| Compound | Space group | Case | Functional | Remark | Result | observed |
|---|---|---|---|---|---|---|
| CsNa2OSe3Ta | Cm | at 2 GPa | evGW0@r2SCAN | - | calculated band gap 4.79 eV | - |
| HfSi | Cmmm | - | r2SCAN+rVV10 | doubtful: it includes the strain energy of another functional's geometry | energy of formation -0.47 eV/atom | HfSi (Pnma): formation enthalpy -34 kcal/mol (298 K, listed as formation energy) |
| CS2 | Pnma | - | HSE06+D3 | - | volume 29.8 Å³/atom | - |
| As2S2Se | R3m | - | v2-sregTM | - | hole mass (harmonic mean over directions) 0.485 m_e | - |
| GaBPAs | R3m | - | HSE06 hybrid DFT | - | calculated smallest direct gap 2.031 eV | - |
| O12ReW3 | Im-3m | in the unit cell of U3ReO12 | HSE06 hybrid DFT | - | calculated band gap 0.00 eV | - |
| Al4CoNiRu2 | P4mm | in the unit cell of Ru2PtNiAl4 | r2SCAN meta-GGA | - | mean distance to the nearest neighbour 2.554 Å; mean distance from the Co site to its 14 nearest neighbours 2.725 Å | - |
| C4H4I2CdN2 | C2/c | - | rVV10 | - | mean electron mass 1.67 m_e | - |
| AlAs4Ga3 | Cm | - | DFT (PBEsol) | - | energy of formation -0.33 eV/atom | - |
| S4Te3Y4 | C2/m | - | DFT (PBEsol) | - | energy of formation -1.76 eV/atom | - |
| AgBa2O6Sb | I4/m | -2.4% uniaxial strain parallel to [001] | HLE17 | - | hole mass (harmonic mean over directions) 2.051 m_e | - |
| AlAuS2 | P4_2/m | - | WC | doubtful: it relaxed to a cell whose proportions differ from the given one's by over 8% | lowest optical phonon at the zone centre (negative if imaginary) 47.36 cm⁻¹ | - |